First-principles data

Crystal, Space group, Case, Functional, Result
AlBNAs, "P-6m2, hexagonal", "uniaxial ε_[11-20] = +2%, ε_⊥ = 0", PBE+D3(BJ), mean distance to the nearest neighbour 1.893 Å; shortest distance from B to its first shell of neighbours 1.893 Å; longest distance from B to its first shell of neighbours 1.903 Å
KFeTe2, "C2/c, monoclinic", "under biaxial strain of +3% in the (010) plane, other dimensions fixed", DFT-PBE, mean distance to the nearest neighbour 2.856 Å; shortest distance from Fe to its first shell of neighbours 2.559 Å; longest distance from Fe to its first shell of neighbours 2.572 Å
TaTi2VSi4, "Pmmm, orthorhombic", "under biaxial strain of -3.6% in the (001) plane, other dimensions fixed", DFT-PBE, mean distance to the nearest neighbour 2.504 Å; shortest distance from Si to its first shell of neighbours 2.477 Å; longest distance from Si to its first shell of neighbours 2.880 Å
D022 VPt3, "I4/mmm, tetragonal", "uniaxial ε_[110] = -3%, ε_⊥ = 0", DFT-PBEsol, mean distance to the nearest neighbour 2.635 Å; shortest distance from V to its first shell of neighbours 2.635 Å; longest distance from V to its first shell of neighbours 2.722 Å
ZrGeO4, "R-3m, rhombohedral", applied [1-100]–[0001] shear of +1.2%, DFT (r2SCAN), mean distance to the nearest neighbour 1.787 Å; shortest distance from O to its first shell of neighbours 1.725 Å; longest distance from O to its first shell of neighbours 1.954 Å
KLaTi2O6, P4/mmm, +3.6% shear strain between [100] and [001], DFT-PBEsol, mean distance to the nearest neighbour 2.082 Å; shortest distance from La to its first shell of neighbours 2.617 Å; longest distance from La to its first shell of neighbours 2.748 Å
PtSi, "Pnma, orthorhombic", keeping the NiSi lattice, DFT-PBEsol, mean distance to the nearest neighbour 2.301 Å; mean distance from the Pt site to its 10 nearest neighbours 2.465 Å
Te-I, -, applied [1-100]–[11-20] shear of +1.5%, PBE+D3(BJ), mean distance to the nearest neighbour 2.915 Å; shortest distance from Te to its first shell of neighbours 2.914 Å; longest distance from Te to its first shell of neighbours 2.919 Å
GeC, "R-3m, rhombohedral", keeping the SiC lattice, DFT-PBE, mean distance to the nearest neighbour 1.731 Å; mean distance from the Ge site to its 3 nearest neighbours 1.928 Å
Ca2HfRuO6, C2/m, on the lattice of Sr2HfRuO6, DFT-PBE, mean distance to the nearest neighbour 2.127 Å; mean distance from the Ca site to its 12 nearest neighbours 2.874 Å
In2SeS, -, "2D slab, both in-plane lattice constants changed by -1.2%", DFT-PBEsol, mean distance to the nearest neighbour 2.565 Å; height between the outermost atoms 5.296 Å; shortest distance from In to its first shell of neighbours 2.520 Å; longest distance from In to its first shell of neighbours 2.765 Å
In2CdMnCl6, "R3, rhombohedral", keeping the Ag2CdMnCl6 lattice, DFT-PBEsol, mean distance to the nearest neighbour 2.576 Å; mean distance from the In site to its first shell of neighbours 3.028 Å
Hf2TaNb2C5, "C2/m, monoclinic", applied [100]–[010] shear of +2.25%, DFT (r2SCAN), mean distance to the nearest neighbour 2.235 Å; shortest distance from Ta to its first shell of neighbours 2.218 Å; longest distance from Ta to its first shell of neighbours 2.262 Å
BaCaTi2O6, "R3m, rhombohedral", keeping the BaSrTi2O6 lattice, DFT-PBEsol, mean distance to the nearest neighbour 2.014 Å; mean distance from the Ca site to its 12 nearest neighbours 2.803 Å
HfNbWC3, "P3m1, trigonal", keeping the TaNbWC3 lattice, DFT (r2SCAN), mean distance to the nearest neighbour 2.203 Å; mean distance from the Hf site to its 6 nearest neighbours 2.256 Å
PbSe, -, 2D slab, DFT-PBEsol, mean distance to the nearest neighbour 2.788 Å; height between the outermost atoms 2.837 Å; lattice constant a 4.320 Å; mean distance from the Pb site to its 5 nearest neighbours 3.002 Å